low-density a-InGaZnO4 model with ρ = 5.24 g·cm⁻³, O atom (bonded to 2 In and 1 Zn at 1.91 to 2.09 Å), melt-quench model no. 5, without defects by r2SCAN (remark: such values missed their lab check; a learned potential made the glass) => ¹⁷O quadrupole coupling constant (C_Q) 3.20 MHz, quadrupolar asymmetry parameter ηQ 0.65